Calculated properties

formula & symmetry & functional & remark & result \\
\hline
AlB2-type vanadium diboride & No. 191 & DFT (r2SCAN) & not checked against measurements & share of the Fermi surface area (open sheets) 89 %; share of the Fermi surface area (closed electron pockets) 11 % \\
LuPd$_2$Si$_2$ & No. 139 & DFT (r2SCAN) & not checked against measurements & share of the Fermi surface area (open sheets) 76 %; share of the Fermi surface area (closed hole pockets) 24 % \\
CaZn5 & P6/mmm & DFT (r2SCAN) & not checked against measurements & share of the Fermi surface area (open sheets) 91 %; share of the Fermi surface area (closed hole pockets) 8 % \\
B2 RuGa & Pm-3m & DFT (r2SCAN) & not checked against measurements & share of the Fermi surface area (closed hole pockets) 70 %; share of the Fermi surface area (open sheets) 30 % \\
rocksalt niobium monocarbide & No. 225 & DFT (r2SCAN) & not checked against measurements & share of the Fermi surface area (open sheets) 87 %; share of the Fermi surface area (closed electron pockets) 13 % \\
Ti$_2$InC MAX phase & - & DFT (r2SCAN) & not checked against measurements & share of the Fermi surface area (open sheets) 90 %; share of the Fermi surface area (closed electron pockets) 9 %; share of the Fermi surface area (closed hole pockets) 1 % \\
C15 MgCu$_2$ & - & DFT (r2SCAN) & not checked against measurements & share of the Fermi surface area (open sheets) 94 %; share of the Fermi surface area (closed electron pockets) 7 % \\
PdAl$_2$ & No. 225 & DFT (r2SCAN) & not checked against measurements & share of the Fermi surface area (open sheets) 85 %; share of the Fermi surface area (closed hole pockets) 15 % \\
B2 IrAl & No. 221 & DFT (r2SCAN) & not checked against measurements & share of the Fermi surface area (closed hole pockets) 48 %; share of the Fermi surface area (closed electron pockets) 52 % \\
SrPd5 & P6/mmm & DFT (r2SCAN) & not checked against measurements & share of the Fermi surface area (open sheets) 89 %; share of the Fermi surface area (closed hole pockets) 9 %; share of the Fermi surface area (closed electron pockets) 2 % \\
Li (lithium metal) & No. 225 & DFT (r2SCAN) & not checked against measurements & share of the Fermi surface area (closed electron pockets) 100 % \\
cubic Laves phase Al$_2$Lu & No. 227 & DFT (r2SCAN) & not checked against measurements & share of the Fermi surface area (open sheets) 87 %; share of the Fermi surface area (closed hole pockets) 12 % \\
tetragonal YC2 & I4/mmm & DFT (r2SCAN) & not checked against measurements & share of the Fermi surface area (open sheets) 76 %; share of the Fermi surface area (closed electron pockets) 24 % \\
delta′-Al3Li & Pm-3m & DFT (r2SCAN) & not checked against measurements & share of the Fermi surface area (open sheets) 30 %; share of the Fermi surface area (closed electron pockets) 49 %; share of the Fermi surface area (closed hole pockets) 21 % \\
A15 Mo$_3$Sn & No. 223 & DFT (r2SCAN) & not checked against measurements & share of the Fermi surface area (open sheets) 76 %; share of the Fermi surface area (closed hole pockets) 16 %; share of the Fermi surface area (closed electron pockets) 7 % \\
TaPd$_2$ & No. 71 & DFT (r2SCAN) & not checked against measurements & share of the Fermi surface area (open sheets) 100 % \\